Computed values

Compound & Symmetry & System & Method & Result \\
\hline
orthorhombic Sr2Cu3O5 & Cmmm, No. 65 & under uniaxial strain of +0.8% in the [100] direction & DFT (r2SCAN) & theoretical energy band gap 0.00 eV \\
tetragonal Pb4SnS4Te & I4mm, No. 107 & under uniaxial strain of +1% in the [100] direction, other dimensions fixed & DFT (PBEsol) & effective mass of electrons 0.18 m0 \\
zinc-blende MgSe & - & +3% (001) biaxial strain, out-of-plane dimension fixed & HSE06+BSE & median optical transition energy E_med 5.071 eV \\
trigonal IrGe4 & P3_121, No. 152 & under uniaxial strain of +2% in the [11-20] direction & vdW-DF-cx & near-Fermi-level density of states (DOS, window half-width ≈ 0.4 eV) 0.232 states/eV per atom \\